Calculated properties

With G₀W₀@r2SCAN + r2SCAN+rVV10 relaxation energies, we obtain for Mo-site Pd (PdMo) in 2H-molybdenum ditelluride (space group P63/mmc) (remark: not converged with the cell's size; less sure for a partly filled d or f shell; a charge may not be stable; not checked against measurements) a transition level above valence band (+2/+1) of 0.07 eV. With HISS, we obtain for a defect pair of a missing Si atom and Si-site Ge (VSi–GeSi) in 4H-silicon carbide (h-site Si next to h-site Si, N↑ − N↓ equivalent to 3 μB with defect charge -1 and 2 μB with defect charge -2, not the ground-state form but a metastable one at charge -2) (remark: the spin is unsure; the pair isn't bound at some charges; this method missed its lab check) a transition level above valence band (-1/-2) of 2.86 eV and a transition level below conduction band (-1/-2) of 0.82 eV. With r2SCAN with HSE06 band edges, we obtain for Sn on Al's site in MgAl2O4 spinel (space group Fd-3m) (remark: the host's gap may be too narrow; this method missed its lab check) a transition level above valence band (+1/-1) of 5.57 eV and a transition level below conduction band (+1/-1) of 1.61 eV. With r2SCAN with HSE06 band edges, we obtain for Al-site Au (AuAl) in YAl3N4 (space group Cm) (alloy with ordered site occupancy, 2a crystallographic site with 4 adjacent nitrogen atoms, 1.96 Å away on average) (remark: spin-orbit coupling matters here, and is left out; less sure for a partly filled d or f shell; a charge may not be stable; an unsure finite-size correction; the carriers may be the host's own; the host's gap may be too narrow) a transition level above valence band (+4/+3) of 0.26 eV and a transition level below conduction band (+4/+3) of 3.45 eV. With r2SCAN+rVV10 with HSE06 band edges, we obtain for interstitial H in galena (PbS) (space group Fm-3m) (remark: spin-orbit coupling matters here, and is left out; this method missed its lab check) a transition level above valence band (+1/-1) of 0.67 eV and a transition level below conduction band (+1/-1) of 0.13 eV. Calculations on a defect pair of a missing O atom and Hf-site Al (VO–AlHf) in m-hafnia (oxygen site having 3 hafnium neighbours, mean distance 2.08 Å, excess of spin-up over spin-down worth 1 μB at charge 0 and 0 μB at charge -1, charge -1 relaxed to a metastable form) with DD-r2SCAN yield a transition level above valence band (0/-1) of 5.40 eV and a transition level below conduction band (0/-1) of 1.18 eV. With HSE06, we obtain for a defect pair of a F interstitial and a substitutional In dopant (F_i–In_Ge) in α-germanium (lowest-energy configuration for each charge state) (remark: the pair may not be bound) a transition level above valence band (0/-2) of 0.59 eV, a pressure coefficient of the transition level's height above the valence band (0/-2) of -20 meV/GPa and a pressure coefficient of the transition level's depth below the conduction band (0/-2) of 72 meV/GPa. Calculations on an Au interstitial (Au_i) in ordered AlSb0.125As0.875 (space group F-43m) (chemically ordered alloy) with HSE06 (remark: a lower state may be missing; spin-orbit coupling matters here, and is left out; less sure for a partly filled d or f shell; this method missed its lab check) yield a transition level above valence band (+1/-1) of 1.32 eV and a transition level below conduction band (+1/-1) of 0.35 eV.